First-principles data

HSE06-D3//r2SCAN+rVV10 predicts that SiH2 adsorbed on Si(111), with one H on each top Si atom (coverage 0.87 per nm², reacted: SiH3 (with H from the surface, on Si)) (remark: not checked against measurements) has a reactive adsorption energy relative to the gas-phase molecule (negative = exothermic) of -3.06 eV.

HSE06-D3//r2SCAN+rVV10 predicts that atomic H adsorbed on α-cristobalite SiO2(101) with 4.9 Si-H per nm² (coverage 0.61 per nm², reacted: H2 (with H from the surface, unbound)) (remark: not checked against measurements; other products may be lower) has a reactive adsorption energy relative to the gas-phase molecule (negative = exothermic) of -0.32 eV.

r2SCAN+rVV10 gives SF4 adsorbed on hydroxylated monoclinic HfO2(-111), with 2.3 terminal OH and 2.3 bridging OH per nm² (coverage 0.76 per nm², reacted: split into SF3 (on O) and F (on Hf), 1 S-F bond opened) (remark: not checked against measurements; other products may be lower) a reactive adsorption energy relative to the gas-phase molecule (negative = exothermic) of -1.66 eV.

vdW-DF2 predicts that AlH3(NMe3) adsorbed on Ru(0001), with a quarter layer of O in hcp hollows (2×2) (coverage 0.99 per nm², reacted: split into AlC3H11N (on O and Ru) and H (on Ru), 1 Al-H bond opened) (remark: not checked against measurements; other products may be lower) has a reactive adsorption energy relative to the gas-phase molecule (negative = exothermic) of -2.55 eV.

ωB97M-V//r2SCAN+rVV10 predicts that SnCl$_{4}$ precursor or reactant on an unpassivated α-Al$_{2}$O$_{3}$(0001) surface (coverage 0.73 per nm², reacted: split into SnCl3 (on Al and O) and Cl (on Al), 1 Sn-Cl bond opened) (remark: not checked against measurements; other products may be lower) has a reactive adsorption energy relative to the gas-phase molecule (negative = exothermic) of -4.00 eV.

r2SCAN+rVV10 gives MeSO3H adsorbed on amorphous Si3N4 with 4.3 NH2 and 4.3 NH per nm² (coverage 0.86 per nm², reacted: split into CH3SO3 (on Si) and H (on N), 1 O-H bond opened) (remark: not checked against measurements; one small patch, and a learned potential made the glass; the surface is metastable, as it has a lower form; other products may be lower) a reactive adsorption energy relative to the gas-phase molecule (negative = exothermic) of -2.02 eV.